Calculated properties

DFT-HSE06 predicts that Hg1 Mg1 S4 Sn1 (No. 74) has a calculated min. direct gap of 1.40 eV, a bandgap calculated with spin–orbit coupling (SOC) of 1.39 eV and a calculated direct band gap with SOC of 1.39 eV. DFT-HSE06 gives C2H3N3O5SZn2 (Pnma) a calculated min. direct gap of 6.50 eV and a bandgap calculated with spin–orbit coupling (SOC) of 6.50 eV. r2SCAN+rVV10 predicts that C6H14Mo2N2O8S4Zn (No. 4) has a calculated min. direct gap of 2.72 eV. DFT-HSE06 gives C7H16N8O4S2 (No. 5) a calculated min. direct gap of 4.32 eV and a bandgap calculated with spin–orbit coupling (SOC) of 4.32 eV. DFT-HSE06 gives Ca4NdO(BO3)3 (Cm) (remark: 4f levels left out) a calculated min. direct gap of 6.12 eV. DFT-r2SCAN predicts that Ga1 Li1 P2 Sr1 (No. 12) has a calculated min. direct gap of 1.19 eV. DFT-HSE06 gives CuCrP2S6 (P21/c) a calculated min. direct gap of 2.32 eV. DFT-HSE06 predicts that Ag2MgSiTe4 (I-42m) has a calculated min. direct gap of 1.43 eV, a bandgap calculated with spin–orbit coupling (SOC) of 1.20 eV and a calculated direct band gap with SOC of 1.20 eV. DFT-HSE06 predicts that CaCoN (P42/mmc) has a calculated min. direct gap of 0.74 eV. DFT-HSE06 predicts that C27H34N6RuSi3 (No. 146) has a calculated min. direct gap of 3.76 eV and a bandgap calculated with spin–orbit coupling (SOC) of 3.70 eV. DFT-HSE06 predicts that Br5 Li1 U1 (No. 15) has a calculated min. direct gap of 3.08 eV. DFT-HSE06 predicts that Cu1 Hf1 In1 Se3 (No. 63) has a calculated min. direct gap of 1.14 eV, a bandgap calculated with spin–orbit coupling (SOC) of 1.09 eV and a calculated direct band gap with SOC of 1.12 eV. r2SCAN+U predicts that Cr1 F5 S1 Zn1 (No. 1) has a calculated min. direct gap of 1.71 eV. DFT-HSE06 predicts that Na3 O4 Tc1 (No. 13) has a calculated min. direct gap of 1.56 eV. DFT-HSE06 predicts that Br1 Cu1 P4 S3 (No. 2) has a calculated min. direct gap of 3.11 eV and a bandgap calculated with spin–orbit coupling (SOC) of 2.92 eV. DFT-HSE06 gives I8 La2 Sn1 (No. 12) a calculated min. direct gap of 2.57 eV, a bandgap calculated with spin–orbit coupling (SOC) of 2.30 eV and a calculated direct band gap with SOC of 2.46 eV.